{"formula": "4H-SiC", "sg": "P6_3mc", "case": "O(C)-F(i) complex, ground-state structure at each charge state q", "xc": "HSE06 hybrid DFT", "remark": "not checked against measurements", "Fermi level above EV at which the stable charge state changes between +1 and 0, for a hydrostatic volume change of -1.5% [eV]": 2.841, "Fermi level above EV at which the stable charge state changes between +1 and 0, for a hydrostatic volume change of +1.5% [eV]": 2.790, "CTL (+1/0) referenced to the valence band edge, -2% in-plane biaxial strain on (001) [eV]": 2.749, "CTL (+1/0) referenced to the valence band edge, +2% in-plane biaxial strain on (001) [eV]": 2.718, "defect level E(+1/0) − Ev in the most stable orientation, uniaxially stressed along [100] to -1% strain [eV]": 2.769, "defect level E(+1/0) − Ev in the most stable orientation, uniaxially stressed along [100] to +1% strain [eV]": 2.793}
{"formula": "the gas-phase dissociative electron attachment e⁻ + GeHFCl → GeFCl⁻ + H", "xc": "ωB97M-V//ωB97X-D3(BJ)", "remark": "not checked against measurements", "thermodynamic threshold energy at 0 K [eV]": 0.00}
{"formula": "a-InGaZnO (In:Ga:Zn = 4:1:1) with one O atom replaced by F", "case": "site: O, original bonds: In 2.12/2.15/2.17/2.20 Å, Fermi level: CBM, reference states: ½F2 and ½O2", "xc": "DD-PBE0", "remark": "a learned potential made the glass; not checked against measurements; one site in one model", "E^f (q = +1) [eV]": -0.65}
{"formula": "amorphous In2O3", "case": "In atom (neighbours O at 2.06, 2.10, 2.17, 2.20 and 2.44 Å; nearest metal In at 3.29 Å; 1.91 Å from the defect) at an O vacancy (charge +1; the missing O was bonded to 4 In; nearest metals In at 1.9 Å, In at 2.2 Å, In at 2.3 Å, In at 2.6 Å and In at 3.6 Å)", "xc": "HSE06 on r²SCAN geometries", "remark": "not checked against measurements; a learned potential made the glass; it may ionize in a larger cell; this method's Ga and In couplings were 30 to 70% too small in two measured radicals; the isotropic part lacks core polarization; this form is never the stable one in HSE06", "Fermi contact term for ¹¹⁵In [MHz]": 810, "A_min(¹¹⁵In) (hyperfine principal value of smallest magnitude) [MHz]": 783, "principal value of A(¹¹⁵In) with the second-largest magnitude [MHz]": 784, "A_max(¹¹⁵In) (hyperfine principal value of largest magnitude) [MHz]": 863}